Computed values

Crystal & Symmetry & Case & experiment & Theory & Remark & Result \\
\hline
O3-type NaCoO$_{2}$ & - & - & - & r²SCAN+rVV10 & - & average volume per atom 9.2 Å3/atom \\
ordered Cs$_{1.5}$Rb$_{0.5}$PbSi & I$\bar{4}$c2 & - & - & HSE & - & average volume per atom 43.4 Å3/atom \\
L12 TiPd$_{3}$ & - & - & - & G₀W₀@r²SCAN & - & τ$_{e}$ at 2 eV (G₀W₀) 1.9 fs; inelastic mean free path (IMFP) of 2 eV electrons from G₀W₀ 1.4 nm; inelastic mean free path (IMFP) of 5 eV electrons from G₀W₀ 1.2 nm; G0W0 hole lifetime at 2 eV 16.4 fs; hot-hole inelastic mean free path λ$_{h}$ at 2 eV from one-shot GW 6.3 nm \\
Rb2MgI4 & P21/m & - & - & r²SCAN+rVV10 & - & average volume per atom 44.4 Å3/atom \\
Ti$_{2}$O$_{3}$ & Cc & - & Ti2O3 (R-3c): bulk modulus = 208 GPa & r²SCAN+U & - & bulk modulus K 194 GPa \\
RhPdIn2 & Fm-3m & - & - & r²SCAN+rVV10 & - & shear modulus 35 GPa; Young modulus 97 GPa \\
TlSe-type TlInS$_{2}$ & I4/mcm & - & - & r²SCAN & - & magnetic moment 0.00 μ_B/atom \\
Y$_{2}$W$_{3}$O$_{12}$ & P$\bar{1}$ & temperature: 300 & - & Boltzmann equation in PBEsol & - & average lattice thermal conductivity at 300 K from the Boltzmann transport equation (PBEsol) 1.28 W m-1 K-1; lowest directional κ$_{L}$ at 300 K from the PBEsol phonon Boltzmann transport equation 1.11 W m-1 K-1; ratio of κ$_{ph}$ in the most conductive direction to that in the least conductive (300 K, Boltzmann equation, PBEsol) 1.25; mean relative phonon linewidth at 300 K (BTE, PBEsol) 3.92 %; relative contribution of phonon coherences to the lattice thermal conductivity at 300 K (BTE, PBEsol) 39.60 % \\
Li$_{2}$Cu$_{9}$NiGa$_{4}$S$_{16}$ & P$\bar{4}$2m & - & - & r²SCAN & - & average volume per atom 18.2 Å3/atom \\
AlSiCN & R3m & temperature: 300, grain: 20 & - & r²SCAN & - & phonon thermal conductivity κ$_{ph}$ in the direction where it is highest, from the Boltzmann equation with r2SCAN at 300 K 278.25 W m-1 K-1; average lattice thermal conductivity κ$_{L}$ at 300 K without isotope scattering (Boltzmann transport equation, r2SCAN) 268.93 W m-1 K-1; 4-phonon to total scattering rate ratio for heat-carrying modes (phonon BTE, r2SCAN, 300 K) 1.4 %; phonon mean free path at 50% cumulative lattice thermal conductivity at 300 K (BTE, r2SCAN) 232.1 nm; κ$_{ph}$,a (300 K, r2SCAN BTE) 278.25 W m-1 K-1; κ$_{L}$ along b at 300 K (r2SCAN, phonon BTE) 278.25 W m-1 K-1 \\
BiSb & P4/mmm & - & - & r²SCAN+rVV10 & - & formation enthalpy 0.06 eV/atom \\
BiPdSbO$_{6}$ & P312 & gap: HSE06, wavelength: 193, period: 100, width: 30, height: 150 & - & Meep, on r²SCAN with the gap of HSE06 & - & wire-grid polarisation extinction ratio for 193 nm light 30.9 dB; WGP transmission T (λ = 193 nm) 28 % \\
Cu$_2$Si$_2$As$_3$P & Pmn2$_1$, orthorhombic & - & - & r²SCAN & - & energy relative to competing phases 44 meV per atom; electronic density of states at the Fermi level N(E$_{F}$) 0.36 per eV per atom \\
Mo$_{2}$CrHg$_{3}$B$_{6}$P$_{12}$ & P$\bar{6}$2m & (11$\bar{2}$3) facet, spin polarization neglected & - & r²SCAN & - & surface energy 1.57 J m-2 \\
Mg$_{4}$HgSiB$_{4}$ & P$\bar{6}$m2 & - & - & r²SCAN, for the best-conducting or the mean polarisation & above a zero of ε1 at 5.07 eV that is too damped to count & lowest plasmon energy (best-conducting or mean polarization) 16.04 eV \\
Ru$_{2}$ZnIn$_{4}$Sn & P4$_{2}$/m & - & - & HSE & - & average volume per atom 21.5 Å3/atom \\
BeWO4 & I41/amd & - & - & r²SCAN+U & - & magnetic moment 0.00 μ_B/atom \\
La$_{2}$O$_{2}$Te & I4/mmm & temperature: 300 & - & r²SCAN & - & κ$_{L}$,c(300 K) from DFT (r2SCAN) + phonon BTE 3.89 W m-1 K-1 \\
HfW3O8 & P3m1 & temperature: 300 & - & r²SCAN & - & phonon thermal conductivity κ$_{ph}$ in the direction where it is highest, from the Boltzmann equation with r2SCAN at 300 K 16.62 W m-1 K-1; average lattice thermal conductivity κ$_{L}$ at 300 K without isotope scattering (Boltzmann transport equation, r2SCAN) 15.11 W m-1 K-1; 4-phonon to total scattering rate ratio for heat-carrying modes (phonon BTE, r2SCAN, 300 K) 2.8 %; phonon mean free path at 50% cumulative lattice thermal conductivity at 300 K (BTE, r2SCAN) 97.6 nm; κ$_{ph}$,a (300 K, r2SCAN BTE) 16.62 W m-1 K-1; κ$_{L}$ along b at 300 K (r2SCAN, phonon BTE) 16.62 W m-1 K-1 \\
PdPtSe2 & Pmmm & carriers: both & - & HSE06 with spin-orbit coupling where it matters, over all directions & - & CBM effective mass 0.68 mₑ \\
SiP & P$\bar{3}$m1 & carriers: holes & - & full matrix elements in PBEsol, on HSE06's bands & - & hole mobility μ$_{h}$ (full matrix elements) 75 cm²/(V s) \\
KCu$_{3}$O$_{2}$ & I4$_{1}$/acd & - & - & r²SCAN+U & - & average volume per atom 16.9 Å3/atom \\
ScGaTi$_{2}$TaSbO$_{12}$ & Cm & - & - & r²SCAN & - & magnetic moment 0.00 μ_B/atom \\
DyNiSb$_{2}$ & P4/nmm & - & - & r²SCAN & - & average volume per atom 22.1 Å3/atom \\
Cu$_{3}$Sn$_{4}$ & R$\bar{3}$m & - & - & r²SCAN & - & electron-phonon resistivity at 300 K 8.9 micro-ohm cm \\
GaZrNbO6 & I-4 & - & - & r²SCAN & - & formation enthalpy -2.90 eV/atom \\
PbLa$_{2}$S$_{4}$ & I$\bar{4}$2d & - & - & HSE & - & calculated smallest direct gap 3.08 eV; bandgap calculated with spin–orbit coupling (SOC) 2.55 eV \\
Mg5Cd2Ga & I4/mcm & - & - & r²SCAN & - & energy width of the hyperbolic regime 0.00 eV; chroma C* 1; CIELAB lightness 94; CIE a* 1; CIE b* 0.0; minimum plasma frequency over polarization directions 5.43 eV \\
Sr$_{3}$YO$_{4}$ & I4/mmm & - & - & r²SCAN, for the best-conducting or the mean polarisation & - & lowest plasmon energy (best-conducting or mean polarization) 2.13 eV \\
cubic perovskite BaSiO$_{3}$ & Pm$\bar{3}$m & - & - & HSE & - & calculated smallest direct gap 3.16 eV \\
Tl$_{3}$BiF$_{6}$ & P2$_{1}$/c & (100) facet & - & r²SCAN & - & surface energy 0.10 J m-2 \\
Ni$_{2}$V$_{8}$O$_{15}$ & C2/c & (10$\bar{2}$) facet & - & r²SCAN & - & surface energy 1.34 J m-2 \\